* Be₂Ta in P6/mmm: r2SCAN density of states within about 0.2 eV of the Fermi level 0.293 states/eV per atom, mean Fermi velocity 5.891 10⁵ m/s, Drude plasma energy (mean over directions) 5.088 eV, Drude plasma energy (in the basal plane) 3.708 eV, Drude plasma energy (along c) 7.083 eV, resistivity times mean free path, ρλ (mean over directions) 12.05 10⁻¹⁶ Ω m²
* FeIn in P6/mmm: PBEsol+SOC density of states within about 0.2 eV of the Fermi level 0.797 states/eV per atom, largest spin moment on one atom 2.150 μB, largest orbital moment on one atom, in size 0.071 μB
* SrCaPbSnO₆ in Pc: HSE06 (remark: doubtful) hole mass (harmonic mean over directions) 1.091 m_e
* Pb₃CdTe₄ in Pmmm, +2% (001) biaxial strain: r2SCAN lowest optical phonon at the zone centre (negative if imaginary) -56.73 cm⁻¹
* Ga5PAsSb3 in R3m: PET-OMat-S (machine-learned potential) shear modulus (Hill average) 30.94 GPa, Young's modulus (Hill average) 77.14 GPa, elastic constant C11 96.24 GPa, elastic constant C12 31.21 GPa, elastic constant C13 23.75 GPa, elastic constant C33 107.1 GPa
* YHBrI in P6₃mc: MACE-MPA-0+D3(BJ) (machine-learned potential) shear modulus (Hill average) 15.95 GPa, Young's modulus (Hill average) 38.07 GPa, elastic constant C11 87.36 GPa, elastic constant C12 22.45 GPa, elastic constant C13 -1.88 GPa, elastic constant C33 22.80 GPa
* ordered Zr₀.₅Ti₀.₅N in P-6: optB86b-vdW volume 12 Å³/atom
* WAs₂ in P6₄22: GW (G0W0@PBEsol) theoretical band gap 0.0 eV
* Zr₂Cu₃ in P4/nmm: PBEsol elastic constant C33 193.8 GPa, elastic constant C44 63.04 GPa, Poisson's ratio (Hill average) 0.344, longitudinal speed of sound in a polycrystal 5.005 km/s, transverse speed of sound in a polycrystal 2.440 km/s, elastic Debye temperature 325.9 K; vs lab value: Zr2Cu3 (amorphous): Debye temperature 230 K (calorimetric)
* Zn₃Te₂Cl₂ in I2₁3: r2SCAN mean electron mass 0.21 m_e
* SiMoO₅ in C2/c: PBEsol transverse speed of sound in a polycrystal 3.612 km/s, elastic Debye temperature 509.4 K
* Ag₆N₂O₆SeS in R3: PBEsol shear modulus (Hill average) 9.36 GPa, Young's modulus (Hill average) 26.33 GPa, highest zone-centre vibration of the computed cell 991.7 cm⁻¹, energy of mixing from Ag3NO3Se and Ag3NO3S in the R3c structure 1.899 meV/atom, Poisson's ratio (Hill average) 0.407, longitudinal speed of sound in a polycrystal 3.059 km/s
* La₂O in P4/mmm: WC energy of formation -1.9 eV/atom
* Al₃PAs₂ in Pmm2: PET-OMat-S+D3(BJ) (machine-learned potential) energy of formation -0.5 eV/atom
* Cu2MnSiSe4 in I-42m, on the lattice of Cu2CdSiSe4: HSE06 (remark: without LO-TO splitting) top optical phonon 407 cm-1
* SrCa3O4 in Pm-3m, +3% biaxial strain in the (001) plane: PBEsol energy relative to the unstrained cell 16.78 meV/atom, mean in-plane stress, positive in tension 5.927 GPa
* V₅Cr₃ in R32: SevenNet-0 (machine-learned potential) bulk modulus 262 GPa
* Fe5Rh in C2/m: mBEEF net moment 2.5 μB/atom
* MnNi₃Ga₂ in P-3m1: r²SCAN+rVV10 net moment 0.8 μB/atom
* HfPd₂Ag in I4/mmm: HISS volume 16 Å³/atom
* YNiSi in P-6m2, keeping the YAuSi lattice: r2SCAN (remark: doubtful: it relaxed to a cell whose proportions differ from the given one's by over 8%) density of states within about 0.2 eV of the Fermi level 0.853 states/eV per atom, mean Fermi velocity 4.034 10⁵ m/s, largest spin moment on one atom 0.000 μB, Drude plasma energy (mean over directions) 4.643 eV, Drude plasma energy (in the basal plane) 4.596 eV, Drude plasma energy (along c) 4.736 eV
* CV₂ in P-3m1, -1.2% axial strain in the [11-20] direction: PET-MAD-S 1.6 (machine-learned potential) energy relative to the unstrained cell 2.238 meV/atom, uniaxial stress, positive in tension -5.371 GPa
* ordered Si₀.₅Ge₀.₁₂₅Sn₀.₃₇₅ in R3m, -1% (0001) biaxial strain: r2SCAN volume 25 Å³/atom
* BeCu₂SiTe₄ in I-4: PBEsol hole mass (harmonic mean over directions) 0.197 m_e, shear modulus (Hill average) 31.61 GPa, Young's modulus (Hill average) 81.07 GPa, elastic constant C11 90.85 GPa, elastic constant C12 47.91 GPa
* Ti₄CdC₂P in P-6m2: PBEsol bulk modulus 148 GPa
* Heusler Co₂MnGa in Fm-3m, -0.8% axial strain in the [110] direction: PBEsol density of states within about 0.2 eV of the Fermi level 0.554 states/eV per atom, mean Fermi velocity 1.909 10⁵ m/s, spin polarisation near the Fermi level 75.79 %, largest spin moment on one atom 2.636 μB, energy relative to the unstrained cell 0.503 meV/atom, uniaxial stress, positive in tension -1.913 GPa; vs lab value: unstrained Co2MnGa (L21, Fm-3m): ordered moment 3 μB (for Mn)
* Na2MoBr6 in R-3, -4.5% uniaxial strain along [11-20]: rVV10 (remark: without LO-TO splitting) top optical phonon 224 cm-1
* Sr2YScAg4Zn2 in C222: HSE06 density of states within about 0.2 eV of the Fermi level 0.691 states/eV per atom
* Rb₂WOCl₅ in I4mm: PBEsol volume 26 Å³/atom
* BiCrF6 in R-3: r²SCAN+rVV10 volume 14 Å³/atom
* Cd2ZnSeTe2 in Imm2: WC theoretical smallest direct gap 0.426 eV
* Co₇In in Fm-3m: TM energy of formation 0.2 eV/atom